{"formula": "CdZn7O8", "sg": "Amm2", "xc": "optB88-vdW", "theoretical widest band gap in the vicinity of the Fermi level [eV]": 0.771, "theoretical gap between the highest occupied and lowest unoccupied levels [eV]": 0.771}
{"formula": "IrCuO4", "sg": "I41md", "xc": "optB86b-vdW+U", "electronic density of states near the Fermi level (within about 0.4 eV) [states/eV per atom]": 0.533}
{"formula": "MgZnGa2Al2O8", "sg": "Imm2", "case": "neutral O vacancy (next to 2 Al, 1 Ga and 1 Mg), 28-atom cell, chemical potentials of the pure elements", "xc": "SevenNet-0+D3(BJ) (machine-learned potential)", "defect formation enthalpy ΔH_f [eV]": 7.01}
{"formula": "Ca2ZnNAs", "sg": "P21/m", "case": "(100) surface plane, d_slab = 19.0 Å", "xc": "r²SCAN", "E_surf [J/m^2]": 0.80}
{"formula": "In3Sn", "sg": "Pm-3m", "case": "(111) surface plane, d_slab = 5.4 Å", "xc": "LDA", "remark": "doubtful: it includes the strain energy of another functional's geometry", "E_surf [J/m^2]": 0.49}
{"formula": "PdPtSn2S8", "sg": "P-1", "xc": "GLLB-SC", "reciprocal of the direction-averaged inverse hole effective mass [m_0]": 0.668}
{"formula": "BaCuBiSe3", "sg": "P21/m", "case": "(010) surface plane, d_slab = 10.4 Å", "xc": "N12", "remark": "doubtful: it includes the strain energy of another functional's geometry", "E_surf [J/m^2]": 0.40}
{"formula": "magnesium germanium phosphide (MgGeP2)", "sg": "I-42d", "case": "Bi dopant on a Mg site, 1 out of 10", "xc": "HSE06", "theoretical widest band gap in the vicinity of the Fermi level [eV]": 0.624, "theoretical gap between the highest occupied and lowest unoccupied levels [eV]": 0.216, "M_tot per cell [μB]": 1, "maximum atom-resolved spin moment [μB]": 0.199, "expt.": "undoped MgGeP2 (sphalerite, F-43m): band gap = 2.0 eV"}
{"formula": "TaPtCu4", "sg": "F-43m", "xc": "EAM (force field)", "Voigt–Reuss–Hill shear modulus [GPa]": 66.39, "E_Hill [GPa]": 177.7, "elastic tensor component C11 [GPa]": 256.1, "elastic tensor component C12 [GPa]": 146.8, "elastic tensor component C44 [GPa]": 75.65, "Poisson's ratio (Voigt–Reuss–Hill average)": 0.338}
{"formula": "Sc3UCo6Ge2", "sg": "P3m1", "xc": "LDA+SOC", "electronic density of states near the Fermi level (within about 0.4 eV) [states/eV per atom]": 1.113}
{"formula": "InGa4As5", "sg": "I-4m2", "case": "(100) surface plane, d_slab = 4.1 Å", "xc": "r2SCAN+rVV10", "electron affinity (EA) [eV]": 3.71}
{"formula": "BaIrRhCu", "sg": "R3m", "case": "(11-20) surface plane, d_slab = 4.3 Å", "xc": "PBEsol", "E_surf [J/m^2]": 1.52}